## HRhS2 in Pmn21, +1.6% biaxial strain in the (010) plane, other dimensions held
rev-vdW-DF2 results
calculated smallest direct gap: 0.437 eV

## rubidium tantalum chloride (RbTaCl6) in #166
HSEsol results
calculated smallest direct gap: 4.009 eV